Simulation summary

TlAsBr₄ (C2/c, No. 15) was studied in r2SCAN+rVV10, where its hole effective mass at 9 degrees from the direction perpendicular to the ab plane equals 0.25 m_0, its valence-band hole effective mass at an angle of 9° to a equals 1.7 m_0 and its hole eff. mass (b direction) equals 3.6 m_0.
C₁₄H₁₈CdO₁₂S₂ (P1̄, No. 2) was studied in r2SCAN+rVV10, where its valence-band hole effective mass at an angle of 17° to a equals 3.5 m_0, its hole effective mass at 17° from the c axis equals 9.7 m_0 and its m_h* (15° from b*) equals 16 m_0.